Simulation summary

Task: estimate the HSE06 result for cubic Mg6MnO8 [Fm-3m, #225].
Answer: largest atomic moment 2.64 μB, magnetisation 0.00 T and lead of parallel spins over the best other order -2 meV per magnetic atom